Computed values

According to DFT-r2SCAN, a Se substitutional on O (SeO) in a sheet of LaOAt (1 in 8) has an E_vac − E_CBM of 2.9 eV.

At the DFT-HSE06 level, the (100) surface of BaAg2SnS2Se2 [C2] (12.3 Å film) shows an E_vac − E_CBM of 3.7 eV.

At the DFT-PBEsol level, RbAuTe (11-20) [#194] (9.4 Å film) shows an E_vac − E_CBM of 2.7 eV.

According to DFT-HSE06, a 2D slab of In2GaTeSe2 (remark: doubtful) has an E_vac − E_CBM of 3.8 eV.

At the DFT-HSE06 level, NaAg2AsO4 (1 0 0) [#121] (9.9 Å film) shows an E_vac − E_CBM of 4.5 eV.

At the DFT-PBEsol level, TlCoBiCl6 (11-20) [#149] (13.4 Å film) shows an E_vac − E_CBM of 5.3 eV.

At the DFT-r2SCAN level, B3N2P (1 0 0) [#119] (6.9 Å film) shows an E_vac − E_CBM of 4.4 eV.

According to DFT-r2SCAN, Ag4TeO5 (0 0 1) [#87] (7.8 Å film) has an E_vac − E_CBM of 5.3 eV.

According to DFT-r2SCAN, ordered Mg2Si0.25Sn0.75 (1 1 1) [#221] (7.7 Å film) has an E_vac − E_CBM of 2.8 eV.

At the DFT-HSE06 level, the (11-20) surface of MgHgS2 [R-3m] (3.9 Å film) shows an E_vac − E_CBM of 3.3 eV.

At the DFT-PBEsol level, Fr4RbBr5 (0 1 0) [#71] (3.6 Å film) shows an E_vac − E_CBM of 1.5 eV.

At the DFT (LDA) level, a sheet of ZrS2 shows an E_vac − E_CBM of 5.6 eV.

At the HSE12 level, a 2D slab of Sb6SeTe8 shows an E_vac − E_CBM of 4.3 eV.

At the DFT-HSE06 level, Ga2GeTe (1 1 0) [#122] (16.8 Å film) shows an E_vac − E_CBM of 3.8 eV.

According to DFT-PBEsol, NaAgC2 (1 1 0) [#123] (10.5 Å film) has an E_vac − E_CBM of 3.9 eV.

According to HISS, KP (1 0 0) [#19] (15.0 Å film) has an E_vac − E_CBM of 2.5 eV.

According to DFT-r2SCAN, zircon-type BiVO4 (1 0 0) (11.0 Å film) has an E_vac − E_CBM of 4.9 eV.

According to DFT-r2SCAN, Ag2GeS3 (1 0 0) [#44] (7.6 Å film) has an E_vac − E_CBM of 4.4 eV.

According to DFT (LDA), a sheet of Pt3TeSe5 [R3] (1 layer) (remark: doubtful) has an E_vac − E_CBM of 4.4 eV.

According to HISS+SOC, CsTlTe (11-20) [#156] (14.9 Å film) has an E_vac − E_CBM of 1.9 eV.

At the DFT (LDA) level, a 2D slab of InSiTe3 [#12] (2 layers) shows an E_vac − E_CBM of 4.8 eV.

At the r²SCAN+D3(BJ)-ATM level, the (100) surface of K3OBr [P4/mbm] (18.2 Å film) shows an E_vac − E_CBM of 0.6 eV.

According to r²SCAN+D3(BJ)-ATM, a 2D slab of InGeS3 [#162] (2 layers) has an E_vac − E_CBM of 4.6 eV.

At the DFT-r2SCAN level, the (110) surface of rutile TiO2 [P42/mnm] (9.8 Å film) shows an E_vac − E_CBM of 6.0 eV. In experiments on TiO2 (rutile, P42/mnm), the electron affinity is 4 eV (single crystal, derived from Au barrier height, assuming effective mass 9 m0, Au Schottky barrier).